Calculated properties

Crystal	Symmetry	Case	Theory	Remark	Result
Ga₄FeSr	No. 51	Si-on-Ga substitution (4-fold site), substitution level 1/16	DFT (PBEsol)	-	electronic density of states near the Fermi level (within about 0.4 eV) 0.591 states/eV per atom; spin polarization near the Fermi level -12.40 %; maximum site-projected spin moment 0.577 μB
MoV₃Ta₂	No. 166	Zr-on-vanadium substitution, substitution level 1/12	rMS-RPBEl	doubtful: the average over energy may be far from the value at the Fermi level itself, and can even change the other way	electronic density of states near the Fermi level (within about 0.4 eV) 0.809 states/eV per atom
Al₂LaSi₂	No. 164	neutral N at an interstitial site, 45-atom simulation cell	MS-B86bl	-	electronic density of states near the Fermi level (within about 0.4 eV) 0.310 states/eV per atom
In₃N₂P	No. 36	Ti-on-In substitution (site 3 of 3), substitution level 1/12	r2SCAN meta-GGA	-	electronic density of states near the Fermi level (within about 0.4 eV) 0.082 states/eV per atom; spin polarization near the Fermi level 60.98 %; net spin magnetization integrated over the cell 0.778 μB; maximum site-projected spin moment 0.476 μB